formula, space group, theory, result
triclinic Ag1 Li2 O12 P4, "P-1, #2", r²SCAN, electron density of states mass 17 m_e; effective density of conduction states at 300 K 1.7e+21 per cm³; distance to the next conduction band of its spin 3.89 eV; hole mass 42 m_e; hole density of states mass 14 m_e; effective density of valence states at 300 K 1.3e+21 per cm³
Ca2SiTe4, Pnma, r2SCAN+rVV10, electron density of states mass 1.5 m_e; effective density of conduction states at 300 K 4.4e+19 per cm³; distance to the next conduction band 0.07 eV; hole mass 1.1 m_e; hole density of states mass 1.7 m_e; effective density of valence states at 300 K 5.6e+19 per cm³
AmO2(IO3)2, P21/c, r2SCAN+rVV10, electron density of states mass 8.7 m_e; effective density of conduction states at 300 K 6.5e+20 per cm³; distance to the next conduction band of its spin 0.00 eV; hole mass 7.9 m_e; hole density of states mass 7.8 m_e; effective density of valence states at 300 K 5.5e+20 per cm³
monoclinic Br2 Ge1 Sr4 Te1, "P2/m, #10", r2SCAN+rVV10, electron density of states mass 0.50 m_e; effective density of conduction states at 300 K 8.8e+18 per cm³; distance to the next conduction band 0.03 eV; hole mass 0.74 m_e; hole density of states mass 1.9 m_e; effective density of valence states at 300 K 6.8e+19 per cm³
trigonal Am1 Mn1 O6 Sb1, "P-31c, #163", r2SCAN+U, electron density of states mass 2.8 m_e; effective density of conduction states at 300 K 1.1e+20 per cm³; distance to the next conduction band of its spin 0.05 eV; distance to the conduction bottom of the other spin 1.22 eV; hole mass 7.2 m_e; hole density of states mass 7.0 m_e
rhombohedral F4 H3 Li1, "R-3c, #167", r²SCAN, electron density of states mass 0.62 m_e; effective density of conduction states at 300 K 1.2e+19 per cm³; distance to the next conduction band 3.66 eV; hole mass 5.2 m_e; hole density of states mass 5.2 m_e; effective density of valence states at 300 K 3e+20 per cm³
trigonal Cs3 Cu2 F9 Rb1, "P-3m1, #164", r²SCAN, electron density of states mass 14 m_e; effective density of conduction states at 300 K 1.3e+21 per cm³; distance to the next conduction band of its spin 0.17 eV; hole mass 43 m_e; hole density of states mass 16 m_e; effective density of valence states at 300 K 1.6e+21 per cm³
NbAsO4, Pnna, r²SCAN, electron density of states mass 2.0 m_e; effective density of conduction states at 300 K 7.2e+19 per cm³; distance to the next conduction band 0.00 eV; hole mass 3.0 m_e; hole density of states mass 5.2 m_e; effective density of valence states at 300 K 2.9e+20 per cm³
orthorhombic F7 Th1 Tl3, "Cmcm, #63", r²SCAN, electron density of states mass 0.73 m_e; effective density of conduction states at 300 K 1.6e+19 per cm³; distance to the next conduction band 0.40 eV; hole mass 1.2 m_e; hole density of states mass 4.1 m_e; effective density of valence states at 300 K 2e+20 per cm³
monoclinic O2 V1, "C2/c, #15", r2SCAN+U, electron density of states mass 4.0 m_e; effective density of conduction states at 300 K 2e+20 per cm³; distance to the next conduction band of its spin 0.00 eV; distance to the conduction bottom of the other spin 0.68 eV; hole mass 4.8 m_e; hole density of states mass 3.0 m_e
monoclinic Ca4 F3 Mg4 O17 P4, "C2, #5", r²SCAN, electron density of states mass 13 m_e; effective density of conduction states at 300 K 1.2e+21 per cm³; distance to the next conduction band of its spin 4.62 eV; distance to the conduction bottom of the other spin 4.64 eV; hole mass 12 m_e; hole density of states mass 14 m_e
spinel ZnFe2O4, -, r2SCAN+U, electron density of states mass 2.9 m_e; effective density of conduction states at 300 K 1.2e+20 per cm³; distance to the next conduction band of its spin 0.15 eV; hole mass 3.2 m_e; hole density of states mass 5.9 m_e; effective density of valence states at 300 K 3.6e+20 per cm³